Calculated properties

[PET-MAD-S 1.6+D3(BJ) (machine-learned potential)] Ag2SnGeBr6 (R3), -3% uniaxial strain along [0001]: wavenumber of the lowest-lying optical phonon at the Brillouin zone centre (negative if imaginary) = 22.87 cm⁻¹
[vdW-DF2] rhombohedral Ba1 Ga1 Pd1 Sr1 (R3m), pressure: 4 GPa: volume per atom = 32.6 A^3/atom
[MACE-MPA-0 (machine-learned potential)] tetragonal Cu1 Fe1 Pd2 (P4/mmm), +1.5% uniaxial deformation along [001]: volume per atom = 13.9 A^3/atom
[B3PW91] monoclinic Ag2 Ba1 F8 Ti1 (P2/m): calculated minimum vertical band gap = 3.966 eV